Computed values

optB88-vdW predicts that 3R-niobium disulphide (shear strain of +4.5% between the [11-20] and [0001] directions) has a density of states within about 0.2 eV of the Fermi level of 0.986 states/eV per atom, a mean Fermi velocity of 2.107 10⁵ m/s, an energy relative to the unstrained cell of 1.254 meV/atom and a shear stress of 0.437 GPa.
r2SCAN predicts that Al3PAsSb in Cm has a volume of 24 Å³/atom.